First-principles data

Cl-loss channel forming SiCl(SH)⁻ in DEA to gaseous SiCl2(SH) by ωB97M-V//ωB97X-D3(BJ) (remark: not checked against measurements) -> thermodynamic threshold energy at 0 K 1.85 eV
the gas-phase ion-pair formation e⁻ + AlCp → Al⁺ + Cp⁻ + e⁻ by r2SCAN-D4//ωB97X-D3(BJ) (remark: not checked against measurements) -> thermodynamic threshold energy at 0 K 8.37 eV
gas-phase ion-pair formation e⁻ + CH2C≡CH → CHCCH⁺ + H⁻ + e⁻, parent molecule: propargyl radical by r2SCAN-D4//ωB97X-D3(BJ) (remark: not checked against measurements) -> thermodynamic threshold energy at 0 K 12.36 eV
gas-phase dissociative electron attachment e⁻ + Al(OiPr)3 → Al(OiPr)2⁻ + OiPr by B2GP-PLYP-D3(BJ)//ωB97X-D3(BJ) (remark: not checked against measurements) -> thermodynamic threshold energy at 0 K 3.58 eV
the gas-phase dissociative ionization e⁻ + Au(N2) → Au + N2⁺ + 2 e⁻ by B2GP-PLYP-D3(BJ)//ωB97X-D3(BJ) (remark: not checked against measurements) -> thermodynamic threshold energy at 0 K 15.61 eV
the gas-phase dissociative electron attachment e⁻ + Ru(acac)2 → Ru(acac)⁻ + acac, acac: acetylacetonato by PBE0-D3(BJ)//ωB97X-D3(BJ) (remark: not checked against measurements) -> thermodynamic threshold energy at 0 K 3.84 eV
fragmentation of an isolated Nb(SH)3 molecule into Nb(SH)2⁻ and SH upon electron attachment by B2GP-PLYP-D3(BJ)//ωB97X-D3(BJ) (remark: not checked against measurements; a ground state's spin is unsure; the neutral has a lower form) -> thermodynamic threshold energy at 0 K 2.22 eV
the gas-phase dissociative ionization e⁻ + PH2(NCO) → PH(NCO) + H⁺ + 2 e⁻ by CCSD(T)//ωB97X-D3(BJ) (remark: not checked against measurements) -> thermodynamic threshold energy at 0 K 16.84 eV